Computed values

compound, symmetry, system, theory, remark, result
Cu5Au5Sn2, No. 3, -, BEEF-vdW, -, N(E) within ~0.4 eV of EF 0.285 states/eV per atom
FeAl5Cd, No. 40, -, optPBE-vdW, -, N(E) within ~0.4 eV of EF 0.354 states/eV per atom
CrSn2O6, No. 136, -, WC, -, N(E) within ~0.4 eV of EF 0.249 states/eV per atom; degree of spin polarisation around EF 99.97 %; maximum local spin moment 1.920 μB
Hf3Sn2Se7Te3, No. 156, -, r2SCAN+D3(BJ), -, N(E) within ~0.4 eV of EF 0.154 states/eV per atom
IrRuRh4Ni2Al8, No. 44, -, vdW-DF-cx, -, N(E) within ~0.4 eV of EF 0.377 states/eV per atom
Sc7Ni2Te2, Imm2, -, r2SCAN+rVV10, -, N(E) within ~0.4 eV of EF 0.830 states/eV per atom
Ir3Al, No. 140, -, rMS-RPBEl, -, N(E) within ~0.4 eV of EF 0.779 states/eV per atom
VZnHgGa, No. 51, -, r2SCAN+rVV10, -, N(E) within ~0.4 eV of EF 0.427 states/eV per atom
V6Cr2Mo3In, No. 71, at 12 GPa, r2SCAN, -, N(E) within ~0.4 eV of EF 0.729 states/eV per atom
UAg2Si2, No. 139, -, HSE06, -, N(E) within ~0.4 eV of EF 0.291 states/eV per atom; maximum local spin moment 2.521 μB
Cu2CoGaSe4, No. 42, spins up-up-down, LDA, -, N(E) within ~0.4 eV of EF 0.595 states/eV per atom; degree of spin polarisation around EF -4.61 %; maximum local spin moment 1.460 μB; energy referenced to the solution from a parallel initial spin alignment -16.29 meV per Co atom
ordered Sn1.5Ge3.5C, No. 8, -, r2SCAN, -, N(E) within ~0.4 eV of EF 0.275 states/eV per atom
IrGe4, No. 152, -, optB86b-vdW, -, N(E) within ~0.4 eV of EF 0.240 states/eV per atom
VMo2O8, No. 164, -, LDA, -, N(E) within ~0.4 eV of EF 0.301 states/eV per atom; degree of spin polarisation around EF 59.58 %; maximum local spin moment 0.727 μB
Sr7In3O2, Cmmm, "+2% uniaxial strain along [100], other dimensions held", r2SCAN, -, N(E) within ~0.4 eV of EF 0.420 states/eV per atom; strain energy Es 2.093 meV per atom; axial stress under uniaxial loading (tensile positive) 1.259 GPa
Zr3PtNiAgAl3, No. 190, -, r2SCAN-L, -, N(E) within ~0.4 eV of EF 0.575 states/eV per atom
NaAgBaCoV2O8, No. 156, -, rMS-RPBEl, -, N(E) within ~0.4 eV of EF 0.183 states/eV per atom; degree of spin polarisation around EF -99.98 %; maximum local spin moment 2.622 μB
Mn4As3, No. 12, -, HISS, not the ground state, N(E) within ~0.4 eV of EF 0.330 states/eV per atom; degree of spin polarisation around EF -14.27 %; maximum local spin moment 3.954 μB
Sc2GeTe, No. 194, -, BEEF-vdW, -, N(E) within ~0.4 eV of EF 0.272 states/eV per atom
Sr2LaMn2O7, No. 107, no spin, SOGGA11, -, N(E) within ~0.4 eV of EF 0.827 states/eV per atom
Nb3Mn5Co3Zn, No. 156, "+1.5% uniaxial strain along [0001], other dimensions held", r2SCAN, doubtful, N(E) within ~0.4 eV of EF 0.986 states/eV per atom; degree of spin polarisation around EF -14.66 %; maximum local spin moment 2.502 μB
RhGe4, No. 152, -, BEEF-vdW, "doubtful: the average over energy may be far from the value at the Fermi level itself, and can even change the other way", N(E) within ~0.4 eV of EF 0.298 states/eV per atom
Ta2Ni3PdAu2, No. 21, -, HSE06, -, N(E) within ~0.4 eV of EF 0.579 states/eV per atom
Hf3TiBi2As2, No. 164, P-3m1 order with 50% unlike pairs, vdW-DF-cx, -, N(E) within ~0.4 eV of EF 0.378 states/eV per atom
TaMoO5, No. 129, -, PBEsol+SOC, -, N(E) within ~0.4 eV of EF 0.349 states/eV per atom
MnWB, P4/mbm, on the lattice of MoWB, HISS, -, N(E) within ~0.4 eV of EF 0.217 states/eV per atom; degree of spin polarisation around EF -19.64 %; maximum local spin moment 4.110 μB
SiTe2, No. 205, -, r2SCAN, -, N(E) within ~0.4 eV of EF 0.536 states/eV per atom
Y2Ni6AlTl3, No. 12, "+3% biaxial strain in the (100) plane, other dimensions held", PBEsol, -, N(E) within ~0.4 eV of EF 0.908 states/eV per atom; strain energy Es 20.25 meV per atom; average in-plane stress (σxx + σyy)/2 (tensile > 0) 6.005 GPa
TiVB2, P21/c, -, LDA, -, N(E) within ~0.4 eV of EF 0.441 states/eV per atom
PbSi5CGe5, No. 156, -, LDA, -, N(E) within ~0.4 eV of EF 0.170 states/eV per atom
Ti4Mn2Rh4Au2Al3Ga, Fmm2, "+3% uniaxial strain along [010], other dimensions held", r2SCAN, -, N(E) within ~0.4 eV of EF 0.381 states/eV per atom; strain energy Es 11.77 meV per atom; axial stress under uniaxial loading (tensile positive) 8.464 GPa
NbW3SSe7, No. 8, -, r2SCAN+D3(BJ), -, N(E) within ~0.4 eV of EF 0.251 states/eV per atom